Computed values

A C atom (in a molecule with no bond to the surface; bonded to 3 H and C) of intact adsorbed BuOH on amorphous SiO2 with 4.1 OH groups/nm² (coverage 0.69 per nm²) was studied in PBEsol ΔSCF on r2SCAN+rVV10 geometries (remark: not checked against measurements; one small patch, and a learned potential made the glass; the surface is metastable, as it has a lower form), where its core-level C 1s binding-energy shift (relative to C bonded to 3 H and C in gaseous BuOH) equals -1.05 eV.